* Ca₂GaPt₄Si₃ (P4̄m2), Vac_Si⁰ center (4-fold site), calculated in a cell of 40 atoms: DFT (PBEsol) DOS near E_F (about ±0.4 eV) 0.505 states/eV per atom
* Ca2Ag4Al5 (Fmmm), Zn substituting for Al (site 3 of 3), 1 in 15: SG4 DOS near E_F (about ±0.4 eV) 0.323 states/eV per atom